At the Stillinger-Weber (force field) level, Si (I-43m) (+2.4% axial strain in the [001] direction) shows an E_strain of 4.200 meV/atom and a uniaxial stress (tension positive) of 2.479 GPa. According to PET-OMat-S+D3(BJ) (machine-learned potential), WMoSe2Te2 (P-6m2) (+1.5% (0001) biaxial strain, out-of-plane dimension fixed) has an E_strain of 6.142 meV/atom and an average in-plane stress (tensile positive) of 2.842 GPa. At the PBE level, the strontium gallium tantalum oxide Sr2GaTaO6 (I4/m) (-1% axial strain in the [001] direction) shows an E_strain of 0.741 meV/atom and a uniaxial stress (tension positive) of -1.934 GPa. According to SevenNet-0 (machine-learned potential), InAlP2 (P-4m2) (-1% uniaxial strain along [001]) has an E_strain of 0.473 meV/atom and a uniaxial stress (tension positive) of -0.643 GPa. According to rigid-ion Morse (force field), MgSnO3 (R3c) (-2% uniaxial strain along [0001]) has an E_strain of 3.176 meV/atom and a uniaxial stress (tension positive) of -4.480 GPa. At the PBE level, CsP4F13 (I-4) (-2.25% axial strain in the [001] direction) shows an E_strain of 0.424 meV/atom and a uniaxial stress (tension positive) of -0.161 GPa. According to PBE+D3(BJ), NbW2MoSe8 (Imm2) (+2.25% biaxial strain in the (010) plane, other dimensions held) has an E_strain of 13.01 meV/atom and an average in-plane stress (tensile positive) of 4.563 GPa. According to LDA, MoCo2 (Fd-3m) (-0.75% uniaxial strain along [001]) (remark: doubtful) has an E_strain of 0.643 meV/atom and a uniaxial stress (tension positive) of -2.498 GPa. At the r²SCAN level, HfTi3O8 (P2) (+3% biaxial strain in the (001) plane, other dimensions held) (remark: doubtful) shows an E_strain of 26.55 meV/atom. At the PET-OMat-S (machine-learned potential) level, SnGe2Si3N8 (C2/m) (+3.6% axial strain in the [100] direction) shows an E_strain of 16.59 meV/atom and a uniaxial stress (tension positive) of 14.29 GPa. At the PBE level, the cesium platinum carbide Cs2PtC2 (P-3m1) (+1.5% axial strain in the [0001] direction) shows an E_strain of 5.000 meV/atom and a uniaxial stress (tension positive) of 3.463 GPa. According to LDA, ordered Mg0.5Hg0.5S (R3m) (-2.4% axial strain in the [11-20] direction) has an E_strain of 2.137 meV/atom and a uniaxial stress (tension positive) of -1.189 GPa. According to PET-MAD-S 1.6 (machine-learned potential), ScInYGaN4 (P2/m) (-1.6% axial strain in the [100] direction) has an E_strain of 2.795 meV/atom and a uniaxial stress (tension positive) of -4.609 GPa. According to Stillinger-Weber (force field), Hg4ZnSe5 (R3m) (-1% uniaxial strain along [0001]) has an E_strain of 0.518 meV/atom and a uniaxial stress (tension positive) of -0.611 GPa. According to r²SCAN, the cadmium mercury zinc telluride CdHg2Zn2Te5 (Imm2) (+1.5% axial strain in the [100] direction) has an E_strain of 1.077 meV/atom and a uniaxial stress (tension positive) of 0.702 GPa. At the PBEsol level, the magnesium zinc oxide MgZn2O3 (I-4m2) (+2.4% (001) biaxial strain, out-of-plane dimension fixed) shows an E_strain of 11.66 meV/atom and an average in-plane stress (tensile positive) of 6.287 GPa.